DFT results

Calculations on monoclinic LaHTe₂ [P2₁/m, No. 11] with HSE yield a calculated minimum vertical band gap of 2.011 eV.
Calculations on In3Se2S2 [C2/m] (-3% biaxial strain in the (001) plane) with r2SCAN+D3(BJ) yield a density of states N(E) averaged over approximately E_F ± 0.2 eV of 0.178 states/eV per atom, an E_strained − E_unstrained of 15.46 meV atom⁻¹ and a half-trace of the in-plane stress tensor (compression negative) of -3.656 GPa.